First-principles data

Compound	System	Functional	Remark	Mean S-Hf ICOHP for added sulfur bonded to 3 Hf [eV]	Mean ICOBI per S–Hf bond, added S with 3 Hf neighbors
HfO2(-111) (monoclinic, initially bare) after O → S substitution at 10.7 nm⁻²	in-plane supercell area: 1.31 nm2	r²SCAN+rVV10	a rebuilt layer, which a real surface needn't reach; from a provisional projection	-3.96	0.68